Calculated properties

At the GGA-PBEsol level, rhombohedral Bi1 Li2 Nb1 O6 (R3) (+3.6% biaxial strain in the (0001) plane, other dimensions held) shows an energy relative to the unstrained cell of 15.93 meV/atom and a mean in-plane stress, positive in tension of 6.043 GPa. According to SevenNet-l3i5+D3(BJ) (machine-learned potential), monoclinic Ge1 O8 Si2 Sn1 (Pm) (-1.5% biaxial strain in the (001) plane) has an energy relative to the unstrained cell of 4.936 meV/atom and a mean in-plane stress, positive in tension of -5.679 GPa. According to GGA-PBEsol, trigonal ordered Mg₀.₅Zn₀.₅Se (P3m1) (+2.25% uniaxial strain along [0001], other dimensions held) has an energy relative to the unstrained cell of 3.421 meV/atom and a uniaxial stress, positive in tension of 2.097 GPa. At the GFN1-xTB (tight binding) level, monoclinic ordered ZrSe₁.₅S₀.₅ (Cm) (+0.5% biaxial strain in the (100) plane) (remark: doubtful: it relaxed to a cell whose proportions differ from the given one's by over 8%) shows an energy relative to the unstrained cell of 0.368 meV/atom and a mean in-plane stress, positive in tension of 0.483 GPa. At the GGA-PBEsol level, InGaN2 (P3m1) (+1.2% biaxial strain in the (0001) plane) shows an energy relative to the unstrained cell of 3.349 meV/atom and a mean in-plane stress, positive in tension of 3.429 GPa. According to PET-OMat-S+D3(BJ) (machine-learned potential), In3GaSe3S (P3m1) (-2.4% biaxial strain in the (0001) plane) has an energy relative to the unstrained cell of 9.189 meV/atom and a mean in-plane stress, positive in tension of -2.351 GPa. According to PBE+D3(BJ), ZnSiN2 (R3m) (+1.6% biaxial strain in the (0001) plane) has an energy relative to the unstrained cell of 6.317 meV/atom and a mean in-plane stress, positive in tension of 6.052 GPa. At the GGA-PBEsol level, TaNbAsP (Pmm2) (-1.6% uniaxial strain along [010]) shows an energy relative to the unstrained cell of 2.881 meV/atom and a uniaxial stress, positive in tension of -3.427 GPa. According to GGA-PBEsol, monoclinic As1 Ga4 P1 Sb2 (Pm) (-1.2% uniaxial strain along [100]) has an energy relative to the unstrained cell of 0.757 meV/atom and a uniaxial stress, positive in tension of -0.792 GPa. According to PET-OMAD-S (machine-learned potential), CdHgZnTe3 (P3m1) (-0.8% uniaxial strain along [11-20]) has an energy relative to the unstrained cell of 0.242 meV/atom and a uniaxial stress, positive in tension of -0.313 GPa. At the GGA-PBEsol level, stibiocolumbite (SbNbO₄) (-1% biaxial strain in the (001) plane) shows an energy relative to the unstrained cell of 1.406 meV/atom and a mean in-plane stress, positive in tension of -1.663 GPa. According to EAM (force field), tetragonal Al1 Co1 Fe1 Ni1 (P4mm) (+4.5% shear strain between [100] and [001]) has an energy relative to the unstrained cell of 6.890 meV/atom and a shear stress of 3.961 GPa. At the SevenNet-l3i5 (machine-learned potential) level, tetragonal Cu2 Hg1 Se4 Sn1 (I4̄) (-1% biaxial strain in the (001) plane) shows an energy relative to the unstrained cell of 0.767 meV/atom and a mean in-plane stress, positive in tension of -0.484 GPa. At the LDA level, triclinic C4 Ca1 Zr1 (P1̄) (+1.2% biaxial strain in the (001) plane) (remark: doubtful: it includes the strain energy of another functional's geometry) shows an energy relative to the unstrained cell of 3.884 meV/atom. According to GGA-PBE, θ-Al₂O₃ (+1.5% uniaxial strain along [010]) has an energy relative to the unstrained cell of 2.184 meV/atom and a uniaxial stress, positive in tension of 4.811 GPa. According to SevenNet-l3i5 (machine-learned potential), trigonal Co1 Fe1 Ni1 (P3m1) (-1.5% uniaxial strain along [0001]) has an energy relative to the unstrained cell of 2.561 meV/atom and a uniaxial stress, positive in tension of -4.818 GPa. According to GGA-PBEsol, rhombohedral ordered Ga₀.₅Al₁.₅O₃ (R3) (+3% uniaxial strain along [0001]) has an energy relative to the unstrained cell of 9.046 meV/atom and a uniaxial stress, positive in tension of 11.28 GPa. At the GGA-PBEsol level, trigonal Al1 Cu2 In1 O4 (P3̄m1) (+1.6% biaxial strain in the (0001) plane) shows an energy relative to the unstrained cell of 3.780 meV/atom and a mean in-plane stress, positive in tension of 3.450 GPa. At the GFN1-xTB (tight binding) level, trigonal ordered Sn₀.₂₅Si₀.₂₅Ge₀.₅ (P3m1) (-1.2% uniaxial strain along [11-20]) shows an energy relative to the unstrained cell of 0.915 meV/atom and a uniaxial stress, positive in tension of -0.890 GPa. According to GGA-PBEsol, T′-La2CuO4 (I4/mmm) (+3.6% uniaxial strain along [110]) has an energy relative to the unstrained cell of 13.57 meV/atom. According to MACE-MPA-0+D3(BJ) (machine-learned potential), MoSSe (P-6m2) (-1.5% uniaxial strain along [11-20]) has an energy relative to the unstrained cell of 3.059 meV/atom and a uniaxial stress, positive in tension of -3.487 GPa. At the GGA-PBEsol level, rhombohedral Li2 Nb1 O6 Ta1 (R3) (+2.25% shear strain between [11-20] and [0001]) shows an energy relative to the unstrained cell of 1.291 meV/atom and a shear stress of 1.766 GPa. At the SevenNet-l3i5+D3(BJ) (machine-learned potential) level, In4Ga3As7 (R3m) (-3% biaxial strain in the (0001) plane, other dimensions held) shows an energy relative to the unstrained cell of 20.36 meV/atom and a mean in-plane stress, positive in tension of -4.341 GPa. According to GGA-PBEsol, CdHg2ZnS4 (Cm) (+1.5% shear strain between [010] and [100]) has an energy relative to the unstrained cell of 0.272 meV/atom and a shear stress of 0.212 GPa.